Computed values

formula; symmetry; theory; theoretical band gap [eV]; experimental value
orthorhombic indium monoselenide; Pmmn; r2SCAN+rVV10; 0.0; InSe (phase not stated): band gap = 1.3 eV (300 K)